DFT results

1. Cu2MgGeTe4 (I-4): r2SCAN formation energy -0.3 eV/atom